TaIrCuNi3 (R3m, no. 160) was studied in LAK, where its density of states within about 0.4 eV of the Fermi level equals 0.869 states/eV per atom.
Within DFT (PBEsol), InAlSe2 (P-1, no. 2) is found to have a theoretical band gap of 0.51 eV.